Calculated properties

zinc-blende SiGe [F-43m], interstitial F, an ordered alloy, charge 0, spin 1/2, about Cs symmetry, nucleus: Si with 4 Ge at 2.36 to 2.40 Å, 2.36 Å from the atom with the most spin, mean of 3 alike / r²SCAN on HSE06 geometries (remark: this charge is never the stable one; the isotropic part lacks core polarization) / ²⁹Si a$_{iso}$ -82.0 MHz / anisotropic part b of the silicon-29 hyperfine interaction (where A∥ = a + 2b) -2.93 MHz
Zr-doped rutile TiO$_2$ (1 Zr replacing Ti in 8 formula units), (110) film clamped to the lattice of IrO2, space group P1 / LDA (remark: not checked against measurements; for one orientation of the dopants) / strain-induced energy change ΔE from the zero-stress state 124.2 meV per formula unit / mean biaxial stress (negative if compressive) 4.8 GPa / film in-plane strain set through the basal cell parameter (positive in tension) -3.26 % / strain applied to the film plane via the c lattice parameter (tension positive) 6.06 %
4H-silicon carbide [P6$_3$mc, hexagonal], silicon-site chromium (Cr$_{\mathrm{Si}}$), 4H polytype, charge +1, spin 1/2, on the hexagonal site of Si, about C1 symmetry, nucleus: Si with 4 C at 1.87 to 1.91 Å, 3.11 Å from the atom with the most spin / HSE (remark: the isotropic part lacks core polarization) / smallest-magnitude principal value of the ²⁹Si hyperfine tensor -23.0 MHz / intermediate-magnitude principal value of the ²⁹Si hyperfine tensor -23.4 MHz / ²⁹Si HF tensor principal value A$_{ii}$ (largest in magnitude) -29.8 MHz
tetragonal (P42/nmc) ZrO$_2$:Bi with Bi at a cation-site fraction of 18.8% and compensating V_O at an O-site fraction of 4.69%, stress-free, one quasi-random Zr26Bi6O61 cell / HSE (remark: the same calculation in r2SCAN+rVV10 missed its lab check; the tetragonal cell is distorted, and is tetragonal only on average; the cell is held, and may deform if free) / mean static relative permittivity at constant strain 45.9 / smallest principal value of ε$_r$^S (static) 39.9 / middle principal static relative permittivity at fixed strain 47.7 / maximum principal value of the clamped static dielectric tensor (constant strain) 50.2
amorphous In-Ga-Zn oxide (In:Ga:Zn = 5:1:6), Zn atom (bonded to 5 O; to 4 O without the defect; 3.89 Å from the defect) at interstitial H (charge -1; as H on metal; nearest metals In at 1.9 Å, In at 1.9 Å, In at 2.8 Å, Zn at 3.0 Å and Zn at 3.2 Å) / LAK on r²SCAN geometries (remark: such values missed their lab check; a learned potential made the glass; usually not the lowest form at this charge) / C_Q(⁶⁷Zn) -18.2 MHz
gas-phase reaction FeCpH(CO)2 → FeCpH(CO) + CO / PBE0-D3(BJ) / Fe-C bond length to the leaving ligand in the reactant 1.738 Å / Σ(Wiberg-Mayer bond orders) to the leaving ligand 0.98 / relaxed force constant of the dissociating bond 353 N/m / Q$_{Bader}$(L), L = leaving ligand, reactant geometry -0.18 e / electronic bond dissociation energy without fragment relaxation 211 kJ/mol
a Ti vacancy in a stack of amorphous SiO2 between TiN(001) electrodes with 1.7 more O per nm², in the electrode's outer plane at interface 1, at a site bonded to 5 N, 8.6×10¹³ per cm² / r²SCAN (remark: one site in one model; not checked against measurements) / formation energy at the electrode's Fermi level (against hcp Ti) 3.66 eV
Si–Si bond cleavage by aqueous F⁻ at the (100)-like SiHF-Si edge site of the H-terminated Si10 cage cluster, 3 further explicit waters, etchant at 1 mol/L, associative path / ωB97M-V/SMD//B3LYP-D4 (remark: this method missed its lab check) / E$_{el}$(reactant complex) − E$_{el}$(separated reactants) -26.0 kJ/mol / first-intermediate (adduct) electronic energy relative to the free reactants -72.6 kJ/mol / electronic energy change from the isolated reactants to the second intermediate (bond cleaved, center bearing a new group) -27.0 kJ/mol / third-transition-state electronic energy ΔE measured from the isolated reactants (Si–O bond making) -24.5 kJ/mol / electronic energy of the third intermediate relative to the separated reactants (with the bond broken and a new group on the center) -30.9 kJ/mol / electronic energy of the fourth saddle point (hydrogen transfer) measured from the separated-reactant limit -14.5 kJ/mol
(101)-oriented α-cristobalite SiO$_2$ with a single-silanol surface concentration of 4.9 × 10¹⁴ cm⁻², O atom (in C4H10AlO4; bonded to 2 O) of the adsorbed product of the step O-AlMe(OiPr)* + O3 → O-AlMe(OCMe2-OOOH)* (earlier: AlMe2(OiPr) monomer binds at O-H and loses Me as CH4), coverage 0.61 per nm² / PBEsol ΔSCF on r²SCAN+rVV10 geometries (remark: its lab check passed, but had no case like this; the product may have lower forms; less sure, as electrons probably drifted into a level that the hole pulls down) / O 1s BE (vs. E$_{vac}$ of the adsorbate-free surface, one-point calibration to experiment) 540.32 eV / O 1s BE shift from the substrate signal 2.37 eV
the reaction C6H6* → CHCHCHCHCHCH* on Al-terminated γ-TiAl(110) / harmonic transition-state theory on optB88-vdW//rev-vdW-DF2 (remark: the same calculation in rev-vdW-DF2 missed its lab check on barriers) / log10 of the forward rate constant in s⁻¹ at 200 °C -3.6 / log10 of the forward rate constant in s⁻¹ at 300 °C -1.2 / log10 of the forward rate constant in s⁻¹ at 400 °C 0.6 / log10 of the reverse rate constant in s⁻¹ at 300 °C 3.8 / log10 of the reaction probability per incident gas molecule at 300 °C -11.7
adsorbed SiF$_2$I$_2$ on Si-terminated tetragonal WSi$_2$(112) / detailed balance with unit sticking on rev-vdW-DF2 (remark: this method missed its lab check on binding energies) / log10(k$_{des}$/s⁻¹) at 200 °C 11.7 / log10(k$_{des}$/s⁻¹) at 300 °C 12.6 / log10(k$_{des}$/s⁻¹) at 400 °C 13.1
acetone adsorbed on Si(100)-(2×1), with one H on each dimer atom, coverage 0.85 per nm², intact / ωB97M-V//r²SCAN+rVV10 (remark: not checked against measurements; at best metastable, as a reacted form is lower in r2SCAN+rVV10) / E$_{slab}$+ads − E$_{slab}$ − E$_{ads}$,free -0.45 eV